First-principles data

formula & symmetry & system & method & mean distance to the closest neighbouring atom [Å] & z_max − z_min of the slab's atomic positions [Å] & smallest interatomic separation [Å] \\
\hline
InTi2 & P63/mmc & (11-20)-oriented surface, 4.7 Å thick layer & r²SCAN & 2.809 & 2.737 & 2.783 \\